DFT results

MnTaO3F (Cc) | r2SCAN+U | density 6.87 g/cm³ | energy above competing phases 26 meV/atom
BiTaO$_{4}$ (P2$_{1}$) | r2SCAN | density 10.23 g/cm³ | energy above competing phases 96 meV/atom | cohesive energy 5.90 eV/atom [experiment: BiTaO4 (phase not stated): density = 9.149 g/cm³ (from XRD lattice parameters)]
TlBa2SbO6 (Fm-3m) | PBE | density 7.48 g/cm³ | energy above competing phases -9 meV/atom | cohesive energy 4.56 eV/atom | states at Fermi level 0.06 per eV per atom
BaNi2F6 (P4/mmm) | r2SCAN+U | density 4.68 g/cm³ | energy above competing phases 43 meV/atom